Calculations on MnZr6I12 in R-3 with r2SCAN+rVV10 yield an average atomic basin volume of manganese from Bader analysis of 22.5 Å³, an average atomic basin volume of zirconium from Bader analysis of 16.0 Å³ and an average atomic basin volume of iodine from Bader analysis of 43.5 Å³.
Calculations on BaTl2Sb in P4mm with r2SCAN+rVV10 yield an average atomic basin volume of barium from Bader analysis of 29.1 Å³, an average atomic basin volume of thallium from Bader analysis of 33.0 Å³ and an average atomic basin volume of antimony from Bader analysis of 41.6 Å³.
Calculations on La4Y5Sc2 in C2/m with r²SCAN yield an average atomic basin volume of lanthanum from Bader analysis of 35.8 Å³, an average atomic basin volume of yttrium from Bader analysis of 30.9 Å³ and an average atomic basin volume of scandium from Bader analysis of 35.7 Å³.
With r²SCAN, we obtain for TlCrO4F in C2/m an average atomic basin volume of thallium from Bader analysis of 15.5 Å³, an average atomic basin volume of chromium from Bader analysis of 7.4 Å³, an average atomic basin volume of oxygen from Bader analysis of 17.9 Å³ and an average atomic basin volume of fluorine from Bader analysis of 16.9 Å³.
Calculations on YAgCuTe3 in P21/m with r2SCAN+rVV10 yield an average atomic basin volume of silver from Bader analysis of 19.9 Å³, an average atomic basin volume of yttrium from Bader analysis of 16.3 Å³, an average atomic basin volume of copper from Bader analysis of 14.2 Å³ and an average atomic basin volume of tellurium from Bader analysis of 35.6 Å³.
Calculations on NiPd4Zn3 in P4/mmm with r²SCAN yield an average atomic basin volume of nickel from Bader analysis of 11.2 Å³, an average atomic basin volume of palladium from Bader analysis of 16.2 Å³ and an average atomic basin volume of zinc from Bader analysis of 10.9 Å³.
Calculations on Ca12Bi4N3S in Im-3m with r2SCAN+rVV10 yield an average atomic basin volume of calcium from Bader analysis of 14.8 Å³, an average atomic basin volume of bismuth from Bader analysis of 56.2 Å³, an average atomic basin volume of nitrogen from Bader analysis of 20.2 Å³ and an average atomic basin volume of sulfur from Bader analysis of 29.0 Å³.
Calculations on C7H8CdN4O5S in P21 with r2SCAN+rVV10 yield an average atomic basin volume of cadmium from Bader analysis of 14.9 Å³, an average atomic basin volume of carbon from Bader analysis of 9.8 Å³, an average atomic basin volume of oxygen from Bader analysis of 16.6 Å³, an average atomic basin volume of nitrogen from Bader analysis of 13.5 Å³, an average atomic basin volume of hydrogen from Bader analysis of 4.4 Å³ and an average atomic basin volume of sulfur from Bader analysis of 3.6 Å³.